First-principles data

Q: What does r²SCAN+rVV10 give for a nonpolar o-phase (Pbcn) HfO₂ (111) film with 5 layers of metal ions and vacuum on both sides (indexed on a 4.9 × 5.7 × 5.2 Å cell, at +3% biaxial strain, bare) (remark: not checked against measurements)?
A: The in-plane stress along the 7.36 Å cell edge in the bulk crystal at the same strain (tensile positive) is 10.88 GPa, the in-plane normal stress of the equally strained bulk transverse to the 7.36 Å lattice vector (positive in tension) is 9.23 GPa, the absolute off-diagonal in-plane stress σxy of the equally strained bulk crystal (x ∥ 7.36 Å lattice vector) is 0.82 GPa, the surface stress fxx (x along the 7.36 Å cell edge, tensile > 0) is 0.74 N/m, the in-plane surface stress normal to the 7.36 Å lattice vector (positive = tensile) is 0.80 N/m and the magnitude of the surface stress fxy (x along the 7.36 Å cell edge) is 0.71 N/m.